{"compound": "non-crystalline Ga-Zn oxide of metal composition Ga:Zn = 1:5", "system": "Ga atom (bonded to 4 O; 2.45 Å from the defect) at interstitial H (charge -1; as a hydroxyl; nearest metals Zn at 2.4 Å, Ga at 2.4 Å, Zn at 2.5 Å, Zn at 2.7 Å and Zn at 2.7 Å)", "method": "DFT-r2SCAN", "remark": "such values missed their lab check; a learned potential made the glass; metals trap two of the electrons, and in HSE06 such forms are almost never as stable as charge +1; includes a lasting rearrangement of the glass", "⁷¹Ga C_Q [MHz]": -20.0, "asymmetry parameter of the nuclear quadrupole interaction": 0.13}
{"compound": "InP(110) (clean surface)", "system": "N atom (in C6H18N3Ti; bonded to 2 C and Ti, and to In of the surface) of the adsorbed product of the step Ti(NMe2)4 → Ti(NMe2)3* + NMe2*, θ = 0.68 nm⁻²", "method": "HSE06 ΔSCF on r²SCAN+rVV10 geometries", "remark": "its lab check passed, but had no case like this; the product may have lower forms", "N 1s core-level binding energy (CLBE, from the surface's pre-adsorption vacuum level, aligned to one measured peak) [eV]": 403.51}
{"compound": "Pb2ZrTiO6 (PZT 50/50)", "space_group": "R3m, no. 160", "system": "Co incorporated on the Zr sublattice (CoZr)", "method": "r²SCAN with HSE06 band edges", "remark": "less sure for a partly filled d or f shell; the host's gap is unsure; this method missed its lab check", "triple acceptor level (2-/3-) above Ev [eV]": 3.13, "triple acceptor level (2-/3-) below Ec [eV]": 0.75}
{"compound": "decomposition of adsorbed RhH(PF3)4 to adsorbed RhH(PF3)3 and adsorbed PF3 on Rh(111) with 7.6 preadsorbed H atoms per nm²", "system": "in-plane cell area 1.57 nm²", "method": "harmonic transition-state theory on rev-vdW-DF2", "remark": "this method missed its lab check on clean surfaces' barriers; may be too fast, as any rise to the separated fragments isn't counted", "log10 of the forward rate coefficient in s⁻¹ at 200 °C": 12.3, "log10 of the forward rate coefficient in s⁻¹ at 300 °C": 12.3, "log10 of the forward rate coefficient in s⁻¹ at 400 °C": 12.3, "log10 of the unblocked reaction probability per gas-surface encounter at 300 °C (no blocking by the layer)": 0.0}
{"compound": "a-InGaZnO (In:Ga:Zn = 1:1:4)", "system": "Zn atom (bonded to 4 O; 3.48 Å from the defect) at interstitial H (charge -1; as H on metal; nearest metals Zn at 1.8 Å, Ga at 1.8 Å, Zn at 2.2 Å, Zn at 2.5 Å and Zn at 2.7 Å)", "method": "HSE06 on r²SCAN geometries", "remark": "such values missed their lab check; a learned potential made the glass; usually not the lowest form at this charge; the sign means little, as η is near 1", "⁶⁷Zn NQCC (C_Q) [MHz]": -13.3}
{"compound": "amorphous SiO2 surface model (OH coverage = 4.1 nm⁻²)", "system": "band of the N-C stretch of CH2 bonded to C and N (mixed with the N-C stretch of CH3 bonded to N; one mode per cell) at the reacting site after the step (O)2Hf(NEtMe)2* + H2O → (O)2Hf(NEtMe)(OH)* + HNEtMe (earlier: Hf(NEtMe)4 binds at O-H and loses NEtMe as HNEtMe, then the grafted group loses NEtMe as HNEtMe to another O-H), in-plane cell area of 1.5 nm²", "method": "rev-vdW-DF2", "remark": "such values missed their lab check in r2SCAN+rVV10; one small patch, and a learned potential made the glass; the product may have lower forms", "harmonic vibrational wavenumber ν̃ [cm^-1]": 1131}
{"compound": "SiF3–C6H5 in an aqueous environment", "system": "starting structure, before any attack on the bond at the dash", "method": "B3LYP-D4/C-PCM", "Si-C bond distance (bond to the leaving group) [Å]": 1.817}
{"compound": "gaseous Pd(acac)", "system": "name: (acetylacetonato)palladium", "method": "G0W0@ωB97X-D3(BJ)//ωB97X-D3(BJ)", "remark": "not checked against measurements", "negative of the energy of occupied level 19 relative to vacuum, counted from the highest, degenerate levels grouped [eV]": 14.9, "negative of the energy of occupied level 20 relative to vacuum, counted from the highest, degenerate levels grouped [eV]": 15.9, "negative of the energy of occupied level 21 relative to vacuum, counted from the highest, degenerate levels grouped [eV]": 16.2, "negative of the energy of occupied level 22 relative to vacuum, counted from the highest, degenerate levels grouped [eV]": 17.3, "negative of the energy of occupied level 23 relative to vacuum, counted from the highest, degenerate levels grouped [eV]": 19.1, "negative of the energy of occupied level 24 relative to vacuum, counted from the highest, degenerate levels grouped [eV]": 22.3}
{"compound": "amorphous Sc2O3", "system": "one Kr atom, at one cell's bottleneck, in a ring of 5 Sc and 5 O atoms, centred 1.29 Å from the nearest atom of the undisturbed glass, closest contact Kr to O 2.54 Å", "method": "PBE0-D3(BJ) on r²SCAN+rVV10 geometries", "remark": "not checked against measurements; a learned potential made the glass; bonds of the glass change; a lower path may be missing", "activation energy for permeation, from the gas phase to the top of the easiest path through the glass [eV]": 5.78, "diffusion activation energy ED (maximum along the most favourable pathway through the glass, measured from the most stable site) [eV]": 3.00}
{"compound": "MoO2Cl2* + H* → MoO2Cl* + HCl* step on Si-terminated Mo3Si(110) bearing a H precoverage of 14.8 atoms per nm²", "system": "in-plane cell area 1.35 nm²", "method": "harmonic transition-state theory on r²SCAN+rVV10//rev-vdW-DF2", "remark": "the same calculation in rev-vdW-DF2 missed its lab check on clean surfaces' barriers; the layer rearranges into a higher form than its reference, and a lower one may exist; an adsorbed state may be short-lived; may be too fast, as any rise to the separated fragments isn't counted", "log₁₀(k1/s⁻¹), forward step, per site with θ = 1 for each adsorbed reactant, T = 200 °C": 3.5, "log₁₀(k1/s⁻¹), forward step, per site with θ = 1 for each adsorbed reactant, T = 300 °C": 5.4, "log₁₀(k1/s⁻¹), forward step, per site with θ = 1 for each adsorbed reactant, T = 400 °C": 6.7}
{"compound": "BN", "space_group": "F-43m", "system": "Ti on B's site, charge -1, spin 1, about Td symmetry, nucleus: B with 4 N at 1.49 to 1.59 Å, 2.61 Å from the atom with the most spin, mean of 12 alike", "method": "r²SCAN on HSE06 geometries", "remark": "in a test radical the isotropic part was over 25% off the all-electron value", "¹¹B isotropic HFCC [MHz]": 6.87, "¹¹B anisotropic hyperfine constant b (A∥ = a + 2b) [MHz]": 0.95}
{"compound": "one H atom on free-standing graphene with one divacancy (V2)", "method": "HSE06-D3(BJ) on r²SCAN+rVV10 geometries", "remark": "r2SCAN+rVV10 missed the one such barrier measured; partly strain, at r2SCAN+rVV10's lattice constant", "energy of the penetration transition state with respect to the isolated atom [eV]": -2.18, "energy relative to ½ H2 at the transition state for passing through [eV]": 0.08, "transmission transition-state energy referenced to the adsorbed atom on the undefected layer [eV]": -1.41}